Calculated properties

[MS-B86bl] (110)-oriented MoPt3 surface (#47), d_slab = 6.8 Å: density of states within about 0.2 eV of the Fermi level = 0.868 states/eV per atom